DFT results

compound & case & theory & E$_{strain}$ [meV atom⁻¹] & mean biaxial stress (tension positive) [GPa] \\
\hline
rock-salt strontium monoxide & +1.5% (001) biaxial strain & rigid-ion Morse (force field) & 4.244 & 2.550 \\